Simulation summary

## AuCu I, substitutional silicon impurity at the copper site (Si$_{Cu}$), on 1 of 16 sublattice sites
DFT-r2SCAN results
substitution energy E$_{sub}$: 0.59 eV

## In6P5As (P-4m2), Sb substituting for P (site 2 of 3), 1 in 10
MACE-MPA-0 (machine-learned potential) results
substitution energy E$_{sub}$: 0.44 eV